| Formula | Space group | System | experiment | Theory | Bulk modulus [GPa] |
|---|---|---|---|---|---|
| Ca3In2As4 | C2/m | - | - | PBEsol | 46 |
| Ga4AlBAs6 | P3m1 | - | - | PBEsol | 75 |
| Co2As | I4/mmm | - | - | HSE06 | 213 |
| Al4SbSe3 | I4/mmm | - | - | PBEsol | 72 |
| Ca6SO2Br6 | P-31m | same cell size and shape as Ca6SO2Cl6 | - | HSE06+D3(BJ) | 59 |
| WPt6Ti5 | Cmmm | - | - | PBEsol | 233 |
| ScPt5As | P4/mmm | same cell size and shape as ScPt5P | - | PBEsol | 267 |
| Ca2Ir4GaSi3 | P-4m2 | - | - | SevenNet-l3i5 (machine-learned potential) | 160 |
| Mo5Cr3 | P4/mmm | - | - | PET-OMat-S (machine-learned potential) | 235 |
| CsLi2Br3 | P-4m2 | - | - | PBEsol | 19 |
| Al2SiO5 | Cmcm | - | Al2SiO5 (sillimanite, Pnma): bulk modulus = 175.1 GPa (single crystal, Voigt average from single-crystal constants, Brillouin scattering) | HISS | 252 |
| CsMg4Bi3 | P4/mmm | - | - | PET-OMat-S (machine-learned potential) | 19 |
| KN3 | R-3m | - | KN3 (I4/mcm): bulk modulus = 18.6 GPa | PBEsol | 18 |
| Ni7Pd2 | P-62m | - | - | EAM (force field) | 137 |
| Co7Au | Fm-3m | same cell size and shape as Co7Cu | - | SevenNet-0 (machine-learned potential) | 250 |
| V4AuAlB2 | P-6m2 | on the lattice of V4AuAlC2 | - | MACE-MPA-0 (machine-learned potential) | 167 |